Calculated properties

formation of [Ce(C6H4NO2)(H2O)7]²⁺ from [Ce(H2O)8]³⁺ and C6H4NO2⁻ in aqueous solution with release of H2O, ligand, in any protonation state: picolinate
functional: ωB97M-V/SMD//B3LYP-D4 with 12 explicit outer waters
remark: this method missed its lab check; the method's mean absolute error on like measurements is 2.5 log units
log10 of the association constant at 25 °C: 7.1
standard-state reaction Gibbs free energy (25 °C): -40.3 kJ/mol

the aqueous equilibrium [Sn(H2PO4)(H2O)4]⁺ + H2PO4⁻ ⇌ [Sn(H2PO4)2(H2O)] + 3 H2O, ligand, in any protonation state: phosphate
functional: ωB97M-V/SMD//B3LYP-D4 with 12 explicit outer waters plus a DLPNO-CCSD(T) correction found without them
remark: the same calculation in ωB97M-V/SMD missed its lab check; the method's mean absolute error on like measurements is 2.3 log units
log10 of the association constant at 25 °C: 1.7

C2O4²⁻ coordination to aqueous [Cr(C2O4)(H2O)4]⁺ forming [Cr(C2O4)2(H2O)2]⁻ with loss of 2 H2O, ligand, in any protonation state: oxalate
functional: r2SCAN-D4/SMD//B3LYP-D4 with no outer waters
remark: the same calculation in ωB97M-V/SMD missed its lab check; the method's mean absolute error on like measurements is 10.1 log units; a structure keeps a stray imaginary mode
log10 of the association constant at 25 °C: 21.2

the aqueous equilibrium [Cr(C2H8NO)(OH)(H2O)4]³⁺ + C2H7NO ⇌ [Cr(C2H7NO)(C2H8NO)(OH)(H2O)2]³⁺ + 2 H2O, ligand, in any protonation state: ethanolamine
functional: LC-ωPBE-D3(BJ)/SMD//B3LYP-D4 with no outer waters
remark: the same calculation in ωB97M-V/SMD missed its lab check; the method's mean absolute error on like measurements is 10.4 log units
log10 of the association constant at 25 °C: 10.4

the aqueous equilibrium [Mo(H2O)6]³⁺ + C2H4O7P2⁴⁻ ⇌ [Mo(C2H4O7P2)(H2O)4]⁻ + 2 H2O, ligand, in any protonation state: 1-hydroxyethane-1,1-diphosphonate
functional: PBE0-D3(BJ)/SMD//B3LYP-D4 with 12 explicit outer waters
remark: the same calculation in ωB97M-V/SMD missed its lab check; the method's mean absolute error on like measurements is 3.3 log units
log10 of the association constant at 25 °C: 23.2

the aqueous equilibrium [CeF2(H2O)6]⁺ + F⁻ ⇌ [CeF3(H2O)4] + 2 H2O
functional: PBE0-D3(BJ)/SMD//B3LYP-D4 with no outer waters
remark: the same calculation in ωB97M-V/SMD missed its lab check; the method's mean absolute error on like measurements is 10.0 log units
log10 of the association constant at 25 °C: 13.8

the aqueous equilibrium [Pd(CH3N5)(OH)(H2O)2]⁺ + CH2N5⁻ ⇌ [Pd(CH2N5)(CH3N5)(OH)(H2O)] + H2O, ligand, in any protonation state: 5-aminotetrazolate
functional: r2SCAN-D4/SMD//B3LYP-D4 with no outer waters
remark: the same calculation in ωB97M-V/SMD missed its lab check; the method's mean absolute error on like measurements is 10.1 log units
log10 of the association constant at 25 °C: 13.4

aqueous equilibrium [Sc(H2O)7]³⁺ + Cl⁻ ⇌ [ScCl(H2O)5]²⁺ + 2 H2O
functional: ωB97M-V/SMD//B3LYP-D4 with 12 explicit outer waters
remark: this method missed its lab check; the method's mean absolute error on like measurements is 2.5 log units
log10 of the association constant at 25 °C: -2.4
standard-state reaction Gibbs free energy (25 °C): 13.7 kJ/mol

aqueous equilibrium [Ce(H2O)9]⁴⁺ + Br⁻ ⇌ [CeBr(H2O)8]³⁺ + H2O
functional: ωB97M-V/C-PCM//B3LYP-D4 with no outer waters
remark: the same calculation in ωB97M-V/SMD missed its lab check
log10 of the association constant at 25 °C: 13.7

the aqueous equilibrium [Pb(C2H3N3)(H2O)5]²⁺ + C2H3N3 ⇌ [Pb(C2H3N3)2(H2O)3]²⁺ + 2 H2O, ligand, in any protonation state: 1,2,4-triazole
functional: ωB97M-V/C-PCM//B3LYP-D4 with no outer waters
remark: the same calculation in ωB97M-V/SMD missed its lab check
log10 of the association constant at 25 °C: 0.3

displacement of 3 H2O from aqueous [Ga(H2O)6]³⁺ by one C6H8N3O2⁻ anion to form [Ga(C6H8N3O2)(H2O)3]²⁺, ligand, in any protonation state: L-histidinate
functional: ωB97M-V/SMD//B3LYP-D4 with no outer waters
remark: this method missed its lab check; the method's mean absolute error on like measurements is 9.3 log units
log10 of the association constant at 25 °C: 30.1
standard-state reaction Gibbs free energy (25 °C): -171.6 kJ/mol

aqueous equilibrium [Ce(H2O)8]³⁺ + C4H4O4²⁻ ⇌ [Ce(C4H4O4)(H2O)8]⁺, ligand, in any protonation state: succinate
functional: PBE0-D3(BJ)/SMD//B3LYP-D4 with no outer waters
remark: the same calculation in ωB97M-V/SMD missed its lab check; the method's mean absolute error on like measurements is 10.0 log units
log10 of the association constant at 25 °C: 14.0